Computed values

Task: estimate the HSE06, on the structure from r2SCAN+rVV10 result for ZnSn7O8 (#146).
Answer: high-frequency dielectric constant (HSE06) 5.82

Q: What does HSE06, on the structure from r2SCAN+rVV10 give for diindium pentatelluride(I)?
A: The high-frequency dielectric constant (HSE06) is 11.28.

Q: What does HSE06, on the structure from r2SCAN+rVV10 give for TiSn4S6 (#9)?
A: The high-frequency dielectric constant (HSE06) is 7.64.

Task: estimate the HSE06, on the structure from r2SCAN+rVV10 result for TlRuI3 (#62).
Answer: high-frequency dielectric constant (HSE06) 7.08

Q: What does HSE06, on the structure from r2SCAN+U give for Cu2MgTiO4 (#10)?
A: The high-frequency dielectric constant (HSE06) is 5.40.

Q: What does HSE06, on the structure from r2SCAN give for CuGa2AsSe2 (#119)?
A: The high-frequency dielectric constant (HSE06) is 8.87.

Q: What does HSE06, on the structure from r2SCAN give for GdAu3O6 (#15)?
A: The high-frequency dielectric constant (HSE06) is 5.72.

Task: estimate the HSE06, on the structure from r2SCAN result for ZrCuPS (#156).
Answer: high-frequency dielectric constant (HSE06) 14.41

Q: What does HSE06, on the structure from r2SCAN+U give for Ca4CrV3O12 (#2)?
A: The high-frequency dielectric constant (HSE06) is 6.03.

Task: estimate the HSE06, on the structure from r2SCAN+rVV10 result for CaGeTe2 (#166).
Answer: high-frequency dielectric constant (HSE06) 11.49

Task: estimate the HSE06, on the structure from r2SCAN+rVV10 result for Sn8Si4TeSe5S10 (#1).
Answer: high-frequency dielectric constant (HSE06) 7.96

Task: estimate the HSE06, on the structure from r2SCANh result for Zn3Ti4Mo3O20 (#13).
Answer: high-frequency dielectric constant (HSE06) 5.30

Task: estimate the HSE06, on the structure from r2SCAN+D4 result for 2H-tungsten ditelluride.
Answer: high-frequency dielectric constant (HSE06) 13.62

Task: estimate the HSE06, on the structure from r2SCAN result for RbLuF4 (#14).
Answer: high-frequency dielectric constant (HSE06) 2.10

Task: estimate the HSE06, on the structure from r2SCAN result for Hf2Ti3GeO12 (#2).
Answer: high-frequency dielectric constant (HSE06) 4.97

Task: estimate the HSE06, on the structure from r2SCAN result for GdAuO3 (Pnma).
Answer: high-frequency dielectric constant (HSE06) 5.14

Task: estimate the HSE06, on the structure from r2SCAN+rVV10 result for Li3Ti4Pd2Pt2In3Sn (#8).
Answer: high-frequency dielectric constant (HSE06) 20.06

Task: estimate the HSE06, on the structure from r2SCANh result for cadmium titanate (#26).
Answer: high-frequency dielectric constant (HSE06) 5.51

Task: estimate the HSE06, on the structure from r2SCAN result for La3Ti2Ge2Si2N11 (#106).
Answer: high-frequency dielectric constant (HSE06) 5.57

Q: What does HSE06, on the structure from B3LYP give for NaLiMgAlBTe5 (#20)?
A: The high-frequency dielectric constant (HSE06) is 5.64.

Q: What does HSE06, on the structure from r2SCAN+U give for CrNbO4 (P-421m)?
A: The high-frequency dielectric constant (HSE06) is 5.37.

Q: What does HSE06, on the structure from r2SCANh give for aluminum perrhenate (#161)?
A: The high-frequency dielectric constant (HSE06) is 2.60.

Task: estimate the HSE06, on the structure from r2SCAN+rVV10 result for PbS2 (C2/c).
Answer: high-frequency dielectric constant (HSE06) 8.74

Q: What does HSE06, on the structure from r2SCAN+U give for Cr2O3 (Pbca)?
A: The high-frequency dielectric constant (HSE06) is 5.37.
Experimentally, Cr2O3 (R-3c) has an electronic permittivity of 6.5 (from n squared).